Calculated properties

When the reaction Si-H + HCl → Si-Cl + H2 of one molecule with one Si-H bond in hydrogenated amorphous silicon carbon nitride (SiCN:H) with 21 at.% H (model composition Si46N32C26H28) (at one 1.49 Å bond picked as typical, with the attacked Si bonded to 1 H, 1 N and 2 C, and the leaving H to 1 Si, in the product) is calculated with r2SCAN+rVV10 (remark: the glass is a bond-switching model; other bonds change too), the net charge on the attacked Si by Bader partitioning is 2.82 e and the q_Bader(Cl of the molecule) is -0.78 e.

When the reaction Si-O + H2 → Si-H + H-O of one molecule with one Si-O bond in amorphous Hf2Si2O5N2 network (at one 1.61 Å bond picked for a low transition state, with the attacked Si bonded to 3 O and 1 N, and the leaving O to 1 Si and 1 Hf at an angle of 97° to the bond, with the molecule beside it, before it reacts) is calculated with r2SCAN+rVV10 (remark: a learned potential made the glass; other bonds change too), the net charge on the attacked Si by Bader partitioning is 3.19 e, the QTAIM charge of the leaving O atom is -1.48 e, the Bader effective charge of the attacking H atom from the molecule is -0.16 e and the Bader charge on the transferred H atom is 0.15 e.

We ran r2SCAN+rVV10 on the reaction Si-O + HBr → Si-Br + H-O of one molecule with one Si-O bond in amorphous Si-O-C network in which 9% of the atoms are C and none are H (model stoichiometry Si42C10O64) (at one 1.65 Å bond picked for a low transition state, with the attacked Si bonded to 3 O and 1 C, and the leaving O to 2 Si at an angle of 92° to the bond, in the product) (remark: the glass is a bond-switching model) and found that its net charge on the attacked Si by Bader partitioning is 2.97 e, its QTAIM charge of the leaving O atom is -1.46 e, its q_Bader(Br of the molecule) is -0.65 e and its Bader charge on the transferred H atom is 0.66 e.

We ran r2SCAN+rVV10 on the reaction Si-CH3 + H2S → Si-SH + CH4 of one molecule with one Si-CH3 bond in hydrogenated amorphous silicon carbide (SiC:H) with 42% H (modelled as Si40C44H60) (at one 1.86 Å bond picked as typical, with the attacked Si bonded to 4 C, and the leaving C to 3 H and 1 Si at angles of 107°, 113° and 114° to the bond, in the product) (remark: the glass is a bond-switching model) and found that its net charge on the attacked Si by Bader partitioning is 2.69 e and its q_Bader(S of the molecule) is -0.69 e.

When the reaction Si-N + H2S → Si-SH + H-N of one molecule with one Si-N bond in amorphous Si40O40N18C10H14 cell representing SiOCN with 11 at.% H (at one 1.74 Å bond picked as typical, with the attacked Si bonded to 3 O and 1 N, and the leaving N to 1 H and 2 Si at angles of 107° and 139° to the bond, before the molecule comes) is calculated with r2SCAN+rVV10 (remark: the glass is a bond-switching model), the net charge on the attacked Si by Bader partitioning is 3.22 e and the QTAIM charge of the leaving N atom is -1.96 e.

When the reaction Si-O + HF → Si-F + H-O of one molecule with one Si-O bond in amorphous CaMgSi2O6 network (at one 1.91 Å bond picked for a low product, with the attacked Si bonded to 5 O, and the leaving O to 2 Si and 1 Mg at angles of 93° and 138° to the bond, before the molecule comes) is calculated with r2SCAN+rVV10 (remark: a learned potential made the glass), the net charge on the attacked Si by Bader partitioning is 3.25 e and the QTAIM charge of the leaving O atom is -1.64 e.

We ran r2SCAN+rVV10 on the reaction Si-O + H2S → Si-SH + H-O of one molecule with one Si-O bond in organosilicate glass (SiCOH) with CH2 as a quarter of its bridges (modelled as Si32C16O48H32) (at one 1.62 Å bond picked as typical, with the attacked Si bonded to 4 O, and the leaving O to 2 Si at an angle of 136° to the bond, before the molecule comes) (remark: the glass is a bond-switching model) and found that its net charge on the attacked Si by Bader partitioning is 3.26 e and its QTAIM charge of the leaving O atom is -1.64 e.

When the reaction Si-CH3 + HBr → Si-Br + CH4 of one molecule with one Si-CH3 bond in organosilicate glass (SiCOH) with one methyl group to three Si (modelled as Si30C10O55H30) (at one 1.83 Å bond picked as typical, with the attacked Si bonded to 3 O and 1 C, and the leaving C to 3 H and 1 Si at angles of 110°, 111° and 111° to the bond, with the molecule beside it, before it reacts) is calculated with r2SCAN+rVV10 (remark: the glass is a bond-switching model), the net charge on the attacked Si by Bader partitioning is 3.15 e, the QTAIM charge of the leaving C atom is -0.79 e, the q_Bader(Br of the molecule) is -0.30 e and the Bader charge on the transferred H atom is 0.28 e.

We ran r2SCAN+rVV10 on the reaction Si-O + H2 → Si-H + H-O of one molecule with one Si-O bond in amorphous SiOₓ with x = 1.5 (modelled as Si44O66) (at one 1.63 Å bond picked as typical, with the attacked Si bonded to 3 O and 1 Si, and the leaving O to 2 Si at an angle of 146° to the bond, before the molecule comes) (remark: the glass is a bond-switching model) and found that its net charge on the attacked Si by Bader partitioning is 2.58 e and its QTAIM charge of the leaving O atom is -1.65 e.

When the reaction Si-OH + HBr → Si-Br + H2O of one molecule with one Si-OH bond in amorphous SiO2 with one OH group to six Si (modelled as Si36O75H6) (at one 1.62 Å bond picked for a low product, with the attacked Si bonded to 4 O, and the leaving O to 1 H and 1 Si at an angle of 118° to the bond, at the transition state) is calculated with r2SCAN+rVV10 (remark: the glass is a bond-switching model), the net charge on the attacked Si by Bader partitioning is 3.15 e, the QTAIM charge of the leaving O atom is -1.39 e, the q_Bader(Br of the molecule) is -0.68 e and the Bader charge on the transferred H atom is 0.66 e.

We ran r2SCAN+rVV10 on the reaction Si-Si + HBr → Si-Br + H-Si of one molecule with one Si-Si bond in SiOₓ (amorphous, x = 1.75, cell formula Si40O70) (at one 2.32 Å bond picked as typical, with the attacked Si bonded to 3 O and 1 Si, and the leaving Si to 2 O and 2 Si at angles of 106°, 106° and 117° to the bond, in the product) (remark: the glass is a bond-switching model; other bonds change too) and found that its net charge on the attacked Si by Bader partitioning is 3.11 e, its QTAIM charge of the leaving Si atom is 1.94 e, its q_Bader(Br of the molecule) is -0.67 e and its Bader charge on the transferred H atom is -0.76 e.

We ran r2SCAN+rVV10 on the reaction Si-CH3 + H2S → Si-SH + CH4 of one molecule with one Si-CH3 bond in porous OSG low-k dielectric (SiCOH) with Si:CH3 = 3:2 (represented by Si27C18O45H54) (at one 1.84 Å bond picked as typical, with the attacked Si bonded to 3 O and 1 C, and the leaving C to 3 H and 1 Si at angles of 110°, 111° and 111° to the bond, in the product) (remark: the glass is a bond-switching model) and found that its net charge on the attacked Si by Bader partitioning is 3.13 e and its q_Bader(S of the molecule) is -0.66 e.

When the reaction Si-O + H2 → Si-H + H-O of one molecule with one Si-O bond in amorphous SiO2 of ordinary density, built by bond switching (at one 1.64 Å bond picked for a low product, with the attacked Si bonded to 4 O, and the leaving O to 2 Si at an angle of 143° to the bond, at the transition state) is calculated with r2SCAN+rVV10 (remark: the glass is a bond-switching model), the net charge on the attacked Si by Bader partitioning is 3.19 e, the QTAIM charge of the leaving O atom is -1.52 e, the Bader effective charge of the attacking H atom from the molecule is -0.55 e and the Bader charge on the transferred H atom is 0.51 e.

When the reaction Si-O + NH3 → Si-NH2 + H-O of one molecule with one Si-O bond in amorphous Zn2SiO4 (at one 1.63 Å bond picked as typical, with the attacked Si bonded to 4 O, and the leaving O to 1 Si and 2 Zn at angles of 124° and 129° to the bond, with the molecule beside it, before it reacts) is calculated with r2SCAN+rVV10 (remark: a learned potential made the glass; other bonds change too), the net charge on the attacked Si by Bader partitioning is 3.22 e, the QTAIM charge of the leaving O atom is -1.47 e, the q_Bader(N of the molecule) is -1.28 e and the Bader charge on the transferred H atom is 0.46 e.

We ran r2SCAN+rVV10 on the reaction Si-H + CH3OH → Si-OCH3 + H2 of one molecule with one Si-H bond in hydrogenated amorphous silicon, with 10% H (modelled as H12Si108) (at one 1.49 Å bond picked as typical, with the attacked Si bonded to 1 H and 3 Si, and the leaving H to 1 Si, at the transition state) (remark: a learned potential made the glass) and found that its net charge on the attacked Si by Bader partitioning is 0.78 e, its QTAIM charge of the leaving H atom is -0.44 e, its q_Bader(O of the molecule) is -1.29 e and its Bader charge on the transferred H atom is 0.31 e.

We ran r2SCAN+rVV10 on the reaction Si-O + CH3OH → Si-OCH3 + H-O of one molecule with one Si-O bond in amorphous HfSiO4 network (at one 1.63 Å bond picked as typical, with the attacked Si bonded to 4 O, and the leaving O to 1 Si and 1 Hf at an angle of 137° to the bond, with the molecule beside it, before it reacts) (remark: a learned potential made the glass; other bonds change too) and found that its net charge on the attacked Si by Bader partitioning is 3.24 e, its QTAIM charge of the leaving O atom is -1.51 e, its q_Bader(O of the molecule) is -1.23 e and its Bader charge on the transferred H atom is 0.66 e.

When the reaction Si-O + H2 → Si-H + H-O of one molecule with one Si-O bond in amorphous Si4O5N2 network (at one 1.69 Å bond picked for a low transition state, with the attacked Si bonded to 3 N and 1 O, and the leaving O to 2 Si at an angle of 94° to the bond, before the molecule comes) is calculated with r2SCAN+rVV10 (remark: a learned potential made the glass), the net charge on the attacked Si by Bader partitioning is 3.09 e and the QTAIM charge of the leaving O atom is -1.61 e.

When the reaction Si-N + CH3OH → Si-OCH3 + H-N of one molecule with one Si-N bond in amorphous Si28B24N54C8H10 cell representing SiBCN with 8 at.% H (at one 1.77 Å bond picked for a low transition state, with the attacked Si bonded to 3 N and 1 C, and the leaving N to 1 H, 1 B and 1 Si at angles of 108° and 146° to the bond, in the product) is calculated with r2SCAN+rVV10 (remark: the glass is a bond-switching model; other bonds change too), the net charge on the attacked Si by Bader partitioning is 3.03 e, the QTAIM charge of the leaving N atom is -1.66 e, the q_Bader(O of the molecule) is -1.41 e and the Bader charge on the transferred H atom is 0.47 e.